## a-Y2Si2O7, one N2 molecule, most stable site in a single supercell, center 2.47 Å from the nearest unperturbed host atom, shortest guest–host distance d(N–O) = 2.54 Å, static
r²SCAN+rVV10 results
remark: a learned potential made the glass
highest harmonic frequency from the guest-only partial Hessian: 2470 cm^-1
2nd highest harmonic vibrational wavenumber of the guest in the rigid glass: 270 cm^-1
3rd highest harmonic eigenfrequency of the guest with the glass immobilised: 240 cm^-1
guest harm. vib. freq. (4th highest, glass fixed): 220 cm^-1
guest harm. vib. freq. (5th highest, glass fixed): 180 cm^-1
guest harm. vib. freq. (6th highest, glass fixed): 150 cm^-1

## reaction Ti(N(CH3)2)3(Cp)* → Ti(N(CH3)2)2(Cp)* + N(CH3)2* on Si-terminated C54-TiSi2(111) precovered with 17.6 Ti per nm², slab cell with a surface area of 1.82 nm²
rev-vdW-DF2 results
remark: this method missed its lab check on clean surfaces' barriers; the program warned about an electronic state; an adsorbed state may be short-lived; the surface itself rearranges
energy barrier for the surface reaction from the adsorbed initial state: 0.57 eV

## Rh(111)-supported Ag5 cluster, lowest-energy geometry found, no chemical reaction with the support
RPBE results
remark: the same calculation in r2SCAN+rVV10 missed its lab check
cluster binding energy per atom vs. separated adatoms on the surface (positive = bound): 0.12 eV
energy to remove one atom from the cluster as an isolated adatom: 0.20 eV
energy per atom relative to the bulk metal: -0.08 eV
energy released per atom on forming the adsorbed cluster from free gas-phase atoms (positive if exothermic): 2.09 eV
energy to split into supported clusters of 3 and 2 atoms: 0.25 eV

## monoclinic hafnium oxide [P2_1/c, monoclinic], defect pair of Ca replacing Hf and W replacing Hf, charge -1, spin 1/2, about C1 symmetry, nucleus: O with 1 W at 1.90 Å, 1 Hf at 2.07 Å and 1 Ca at 2.38 Å, 1.9 Å from the atom with the most spin
HSE results
principal component of A(¹⁷O) with the smallest absolute value: 8.68 MHz
¹⁷O A-tensor eigenvalue of intermediate magnitude: 11.7 MHz
largest-magnitude principal value of the ¹⁷O hyperfine tensor: -18.6 MHz
core-polarization contribution to the ¹⁷O isotropic hyperfine coupling constant: 5.10 MHz

## clean Ge(100)-p(2×2) surface with asymmetric dimers, Cl atom (in Cl3Si; bonded to Si; one of 6 alike) of the adsorbed product of the step Si2Cl6 → SiCl3* + SiCl3* (SiCl3 = trichlorosilyl), surface concentration Γ = 0.78 nm⁻²
r²SCAN+rVV10 results
remark: the product may have lower forms
d(Cl–Si): 2.06 Å
vertical distance above the highest heavy atom of the adsorbate-free surface: 1.7 Å

## luzonite Ga3AlAs4 [P-43m, cubic], Cu interstitial, ordered alloy
DD-RSH-CAM results
nearest-neighbor Cu-As distance (charge state +1): 2.51 Å

## amorphous Ga-Zn-O with Ga:Zn = 1:5, Zn atom (bonded to 4 O at 1.92 to 2.07 Å) (the higher in coupling of 2 such), pristine structure from quench run 5
HSE06 on r²SCAN geometries results
remark: such values missed their lab check; a learned potential made the glass
QCC C_Q for Zn-67: 32.5 MHz

## wurtzite AlN [P63mc], Fe on Al's site, charge 0, spin 5/2, about C3v symmetry, nucleus: Al with 4 N at 1.88 to 1.90 Å, 3.12 Å from the atom with the most spin, mean of 9 alike
HSE results
remark: the isotropic part lacks core polarization
²⁷Al Fermi contact coupling A_iso: 2.79 MHz
²⁷Al anisotropic hyperfine constant b (A∥ = a + 2b): 0.71 MHz

## pre-reaction complex of the gas-phase protolysis Mo(NH2)2Cl2 + NH3 → Mo(NH2)3Cl + HCl, triplet state
PW6B95-D3(BJ)//ωB97X-D3(BJ) results
remark: not checked against measurements
enthalpy at 298 K with respect to the infinitely separated reactants: -115.3 kJ mol⁻¹

## F_N substitution in the TiN(001)/amorphous HfO2/TiN(001) sandwich, interface 1, first electrode layer from the oxide, 5 titanium neighbours, N = 8.6×10¹³ cm⁻²
LAK results
remark: one site in one model; only its sign was checked against measurements
ΔΦ_B,n (> 0 when the effective work function increases): -0.07 eV

## rutile tin dioxide, defect pair of N replacing O and Zn replacing Sn, charge -2, spin 1/2, about C2v symmetry, nucleus: O with 2 Sn at 1.98 to 2.00 Å and 1 Zn at 2.14 Å, 2.95 Å from the atom with the most spin, mean of 4 alike
HSE results
principal component of A(¹⁷O) with the smallest absolute value: 0.39 MHz
¹⁷O A-tensor eigenvalue of intermediate magnitude: 0.45 MHz
largest-magnitude principal value of the ¹⁷O hyperfine tensor: -3.48 MHz
core-polarization contribution to the ¹⁷O isotropic hyperfine coupling constant: 0.79 MHz

## OH-terminated α-cristobalite SiO2(101) with 4.9 single Si-OH groups per nm², band of the Hf-O stretch of O bonded to C and Hf (mixed with the O-C stretch of CH3 bonded to O; 2 modes per cell) at the reacting site before the step O-Hf(OMe)3* + H2S → O-Hf(OMe)2(SH)* + MeOH (earlier: Hf(OMe)4 monomer binds at O-H and loses OMe as MeOH), 1.6 nm² per periodic cell
r²SCAN+rVV10 results
mean length of the bonds involved in the stretch: 1.953 Å
Cartesian force constant of the bonded pair projected onto the bond axis: 20.1 eV/Å²

## bare Cu(111), one impact of a neutral 50 eV Ar atom, incident at 75° from the normal, on a line that passes 1.68 Å from Cu at the top and 0.98 Å from Cu at the top, slab at 0 K, depths below the host's highest atom, negative above it
r²SCAN molecular dynamics results
remark: one trajectory, not a mean
nearest-neighbor distance of the projectile at t = 145.8 fs: 4.28 Å

## gas-phase reaction Ti(NH2)Br3 + NH3 → Ti(NH2)2Br2 + HBr
r²SCAN-D4//ωB97X-D3(BJ) results
remark: the same calculation in ωB97M-V missed its lab check on activation energies; the saddle lies below the separated products
enthalpy barrier at 298 K with respect to the free reactants on the singlet potential energy surface: 40.9 kJ mol⁻¹

## clean (111)-oriented iridium surface, recoil ejection of Ir from the surface, outward normal recoil of the highest atom, an Ir with 9 Ir-Ir surface bonds, cell area 0.76 nm², 0 K
r²SCAN molecular dynamics results
remark: this method missed its lab check on differences between elements' cohesive energies; from the kinematics of one elastic head-on hit from behind, so not a sputtering threshold
kinematic minimum of the He ion energy for producing the threshold recoil: 117 eV
kinematic minimum of the Ne ion energy for producing the threshold recoil: 27.2 eV
kinematic minimum of the Ar ion energy for producing the threshold recoil: 16.4 eV
kinematic minimum of the Kr ion energy for producing the threshold recoil: 11.0 eV
kinematic minimum of the Xe ion energy for producing the threshold recoil: 9.68 eV
electron energy E_e required to produce the threshold recoil in a head-on elastic collision: 537 keV

## single B atom adsorbed on clean TaC(100)
transition-state theory on rev-vdW-DF2 with r²SCAN+rVV10's prefactor results
remark: the same calculation in r2SCAN+rVV10 missed its lab check on barriers
single-path hopping rate in the most favourable direction at 25 °C: 9.3e+06 s⁻¹
single-path hopping rate in the most favourable direction at 100 °C: 1.1e+08 s⁻¹
single-path hopping rate in the most favourable direction at 250 °C: 2e+09 s⁻¹
single-path hopping rate in the most favourable direction at 400 °C: 9.6e+09 s⁻¹

## monoclinic ZrO2 [P21/c], Nb on Zr's site next to a vacancy of O, charge -1, spin 1, on the O site with 4 Zr at a mean 2.21 Å, about C1 symmetry, nucleus: Nb with 6 O at 2.12 to 2.27 Å, part of the defect and with the most spin
HSE results
remark: not checked against measurements
nuclear quadrupole coupling constant for niobium-93: -27.8 MHz
η: 0.87

## a single Re adatom on Si(111), with one F on each top Si atom
HSE06//r²SCAN+rVV10 results
remark: the same calculation in r2SCAN+rVV10 missed its lab check on barriers; the adatom is metastable, as it's lower once it enters or rearranges the surface; it may sink or react before it hops; an idealized termination
lowest hopping diffusion barrier: 1.964 eV

## pre-reaction complex of the gas-phase protolysis RuClF(CO)3 + HF → RuF2(CO)3 + HCl, total electron spin 0
PW6B95-D3(BJ)//ωB97X-D3(BJ) results
remark: not checked against measurements
enthalpy at 298 K with respect to the infinitely separated reactants: -80.6 kJ mol⁻¹

## corundum-type gallium oxide, Mo replacing Ga, q = +3
PBEsol (partly with r²SCAN force constants) + T-matrix results
remark: not checked against measurements; the defect's scattering is probably a little low; a charged defect's resonance can depend on the cell's size; the change in the bonds probably reaches beyond the atoms calculated
minimum resonant phonon-scattering frequency, sharp or broad, from the phase shifts δ(ω): 2.9 THz

## 3C-SiC (F-43m) with Se on 3.12% of the Si sites (1.5×10²¹ cm⁻³), periodic array of neutral dopants, at the undoped r2SCAN lattice, site symmetry -43m, no spin-orbit coupling
HSE06 on r²SCAN geometries results
remark: not checked against measurements; another form is close in energy, and other methods may prefer it
E_F − E_C (undoped host with the same number of electrons in jellium): 1.010 eV

## RhCl(CO)2 adsorbed on the CH3CH(CH2)CH3-precovered (3.0 nm⁻²), Al/Rh-terminated RhAl(110) surface, slab cell with a surface area of 1.01 nm²
RPBE//rev-vdW-DF2 results
remark: the same calculation in rev-vdW-DF2 missed its lab check on clean surfaces
energy of adsorption (negative = exothermic): -0.83 eV

## amorphous In-Ga-O with In:Ga = 1:1, In atom (bonded to 5 O; 3.79 Å from the defect) at interstitial H (charge -1; as H on metal; nearest metals Ga at 1.5 Å, Ga at 1.7 Å, Ga at 2.9 Å, In at 3.0 Å and In at 3.3 Å)
HSE06 on r²SCAN geometries results
remark: such values missed their lab check, which had only other elements; a learned potential made the glass; usually not the lowest form at this charge
¹¹⁵In quadrupole coupling C_Q (eQV_zz/h): 169 MHz

## amorphous mixed oxide of indium, gallium and zinc in the atomic proportions 5:1:6, In atom (bonded to 5 O; 2.88 Å from the defect) at interstitial H (charge -1; as a hydroxyl; nearest metals Zn at 2.3 Å, Zn at 2.6 Å, In at 2.7 Å, In at 2.9 Å and In at 2.9 Å)
r²SCAN results
remark: not checked against measurements; a learned potential made the glass; it may ionize in a larger cell; metals trap two of the electrons, and in HSE06 such forms are almost never as stable as charge +1; includes a lasting rearrangement of the glass; without the cell's charged background, about 0.2 eV higher per unit of positive charge; with the core hole its sign may differ
ΔE_B(In 1s, initial state) with respect to the pristine-film In average: 0.07 eV
initial-state In 1s core-level shift (CLS) from the same atom's binding energy in the pristine structure: 0.13 eV